Compound  Space group  System  Method  Result
magnesium metastannate (MgSnO₃)  #11  (001) biaxial strain, ε = +3%  rVV10  energy relative to the unstrained cell 9.640 meV/atom; mean in-plane stress, positive in tension 3.543 GPa
SnSi3  Imm2  +1.6% uniaxial strain along [001], other dimensions held  r2SCAN  energy relative to the unstrained cell 2.831 meV/atom; uniaxial stress, positive in tension 2.397 GPa